DFT results

Formula & Symmetry & Case & Functional & Distance from Os to its nearest atom (in the bulk) [Å] & Löwdin charge of Os (in the bulk) [e] \\
\hline
molybdenum (Mo) & Im$\bar{3}$m & Mo-site Os impurity at the edge dislocation (b = 1/2⟨111⟩), b = 1/2⟨111⟩, line direction ⟨112⟩, slip plane (110), defect spacing of 7.7 Å along the line & GGA-PBEsol & 2.72 & 0.20 \\
Ir & Fm-3m & Os on Ir's site at the 1/2⟨110⟩ edge dislocation, Burgers vector 1/2⟨110⟩, line along ⟨112⟩, glide plane (111), one defect per 9.4 Å of line & GGA-PBEsol & 2.69 & 0.18 \\